1. CuNiO2 (C2/m): HSE12s (remark: doubtful) magnetic moment 0.25 μB/atom
2. Rh₂CoAl₃ (P4/mmm, no. 123), (1 1 0) face, 8.3 Å thin film: vdW-DF2 magnetic moment 0.04 μB/atom